Calculated properties

Rh7W (Fm-3m, #225)
functional: mBEEF
heat of formation: -0.1 eV/atom

SeO2 (Fm-3m)
functional: RPA@r2SCAN
remark: doubtful: it includes the strain energy of another functional's geometry
heat of formation: 0.1 eV/atom
experiment: SeO2 (P42/mbc): formation enthalpy -230.1 kJ/mol (298 K)

InPd3Mg4 (P4/mmm, #123)
functional: PBEsol
heat of formation: -0.6 eV/atom

ordered CdS0.75Se0.25 (Pc, #7)
functional: PBEsol+D3(BJ)
remark: doubtful: it includes the strain energy of another functional's geometry
heat of formation: -0.6 eV/atom

Sr2SnTiO6 (P4/mmm)
functional: MACE-MPA-0 (machine-learned potential)
heat of formation: -2.8 eV/atom

CoMn5 (Amm2, #38)
functional: PBEsol
heat of formation: -0.1 eV/atom

VMo2S4Se2 (P3m1, #156)
functional: HSE06+D3(BJ)
remark: doubtful: it includes the strain energy of another functional's geometry
heat of formation: -0.9 eV/atom

MoTa7 (R-3m, #166)
functional: HSE06
remark: doubtful: it includes the strain energy of another functional's geometry
heat of formation: -0.1 eV/atom